Simulation summary

crystal; space group; functional; remark; result
HfNi4Li; F-43m; SevenNet-l3i5 (machine-learned potential); -; lowest zone-centre optic mode frequency (negative when imaginary) 105.3 cm-1
La2N3; P-3m1; LDA; -; lowest zone-centre optic mode frequency (negative when imaginary) 70.25 cm-1
Zn3BeN2O; P4/mmm; HISS; -; lowest zone-centre optic mode frequency (negative when imaginary) 100.5 cm-1
Mn2Fe3AlS8; R-3m; PET-OMat-S (machine-learned potential); -; lowest zone-centre optic mode frequency (negative when imaginary) 106.0 cm-1
C13H9NSe; P212121; r²SCAN+D3(BJ); -; lowest zone-centre optic mode frequency (negative when imaginary) 19.53 cm-1
CaLa2IrO6; R-3; MACE-MPA-0 (machine-learned potential); -; lowest zone-centre optic mode frequency (negative when imaginary) 86.46 cm-1
Ni3PdPt4Ga4; Cm; SevenNet-l3i5 (machine-learned potential); -; lowest zone-centre optic mode frequency (negative when imaginary) 25.03 cm-1
YSc4Mn5; P4/mmm; PET-OMat-S (machine-learned potential); -; lowest zone-centre optic mode frequency (negative when imaginary) 55.70 cm-1
A15 V3Sn; -; r²SCAN; -; lowest zone-centre optic mode frequency (negative when imaginary) 94.20 cm-1
PbAl2ZrO6; Amm2; PBEsol; -; "lowest zone-centre optic mode frequency (negative when imaginary) 80.54 cm-1; direction-averaged optical dielectric constant 5.003; onset of the high-absorption region (α ≥ 10/μm) 4.087 eV; reflectance R at λ = 589 nm 16.78 %; n(589 nm) 2.387; imaginary refractive index (589 nm) 0.000"
NbSnO4; Cmmm; PET-OMat-S (machine-learned potential); -; lowest zone-centre optic mode frequency (negative when imaginary) 136.7 cm-1
Cu5Hg2Al; I4/mmm; HSE06; -; lowest zone-centre optic mode frequency (negative when imaginary) -34.25 cm-1
CeCuPb; P63/mmc; SevenNet-0 (machine-learned potential); -; lowest zone-centre optic mode frequency (negative when imaginary) -58.48 cm-1
Co3Pb; Cmcm; PBEsol; -; lowest zone-centre optic mode frequency (negative when imaginary) 63.21 cm-1
V7Ir; I4/mmm; PET-OMat-S (machine-learned potential); -; lowest zone-centre optic mode frequency (negative when imaginary) 148.0 cm-1
Ti5Pt3; P-4m2; EAM (force field); -; lowest zone-centre optic mode frequency (negative when imaginary) 60.20 cm-1
Sr3MgZr4O12; P-42m; rigid-ion Morse (force field); -; lowest zone-centre optic mode frequency (negative when imaginary) -139.1 cm-1
CaAg2Se2; P-3m1; PET-OMAD-S (machine-learned potential); -; lowest zone-centre optic mode frequency (negative when imaginary) 61.20 cm-1
CoZn; Pmmn; HISS; doubtful: it relaxed to a cell whose proportions differ from the given one's by over 8%; lowest zone-centre optic mode frequency (negative when imaginary) -149.6 cm-1
AuZrP2; P4/nmm; PBEsol; -; lowest zone-centre optic mode frequency (negative when imaginary) -87.08 cm-1
Sn7S5Se2; R-3m; PET-OMat-S (machine-learned potential); -; lowest zone-centre optic mode frequency (negative when imaginary) -44.90 cm-1
Ti4MnMoNi2; P4/mmm; SevenNet-l3i5 (machine-learned potential); -; lowest zone-centre optic mode frequency (negative when imaginary) -36.30 cm-1
HfTiCo2Ge4; P4mm; PBEsol; -; lowest zone-centre optic mode frequency (negative when imaginary) 93.57 cm-1
CsRbLaRuO6; F-43m; MACE-MPA-0 (machine-learned potential); -; lowest zone-centre optic mode frequency (negative when imaginary) 81.86 cm-1